PET-OMat-S (machine-learned potential) gives ordered GaAs0.25Sb0.5P0.25 (Pm) (remark: without LO-TO splitting) a maximum zone-center phonon frequency (no LO-TO splitting) of 314 cm⁻¹.
SevenNet-0 (machine-learned potential) gives Al3Sb2As (P3m1) (remark: without LO-TO splitting) a maximum zone-center phonon frequency (no LO-TO splitting) of 311 cm⁻¹.
DFT (r2SCAN) gives Li2RbSb (Fm-3m) a ΔE_f of -0.5 eV atom⁻¹.
optB88-vdW predicts that 1T-tantalum(IV) selenide has a bulk modulus K of 40 GPa. When TaSe2 (phase not stated) is measured, the bulk modulus is 44 GPa.
DFT (r2SCAN) predicts that InCu2ScO4 (P-3m1) (-1% biaxial strain in the (0001) plane) has a lowest optical phonon frequency at Γ (imaginary shown as negative) of 44.45 cm⁻¹.
MACE-MPA-0 (machine-learned potential) gives CrTaC2 (P4/mmm) a Hill-averaged shear modulus G_H of 152.5 GPa, a Hill Young's modulus E_H of 389.2 GPa, a single-crystal elastic constant C11 of 497.8 GPa, a single-crystal elastic constant C12 of 227.2 GPa, a single-crystal elastic constant C13 of 153.3 GPa and a single-crystal elastic constant C33 of 549.3 GPa.
PET-OMat-S+D3(BJ) (machine-learned potential) gives Ga3PAsSb (Imm2) (+0.5% biaxial strain in the (001) plane) an E(ε) − E(0) of 0.361 meV/atom and a ⟨σ_∥⟩ (tension positive) of 0.465 GPa.
r²SCAN+rVV10 predicts that Sn5CdO6 (Cm) has a computed minimum vertical band gap of 1.503 eV.